Computed values

Within PBEsol with a finer k-mesh on r2SCAN+rVV10 geometries, a polar Pca2_1 Hf0.5Zr0.5O2(001) slab between the (0001) faces of two rhenium electrodes shorted together (abrupt monodomain MFM stack, ordered alloy of 8 cation layers, hcp Re strained to the ferroelectric's lattice, P with respect to cubic fluorite) (remark: the same calculation in r2SCAN+rVV10 missed its lab check; the electrode is strained by up to 5.5%; includes any change in the interface's bonding) is found to have an electron barrier with polarization pointing away from the electrode minus that with it pointing toward the electrode of -0.54 eV.
a short-circuited RuAl(001)/Al0.67Sc0.33N(0001)/RuAl(001) capacitor with a wurtzite film and Al-terminated electrodes (film thickness: 8 cation planes, alloy order: zigzag minority-cation chains, electrodes: CsCl-type RuAl strained to the film, interfaces: abrupt, single domain) was studied in spin-polarized r2SCAN+rVV10 on geometries relaxed without spin (remark: the same calculation in r2SCAN+rVV10 missed its lab check; the electrode is strained by up to 5.5%; includes any change in the interface's bonding), where its electron barrier with polarization pointing away from the electrode minus that with it pointing toward the electrode equals -0.04 eV.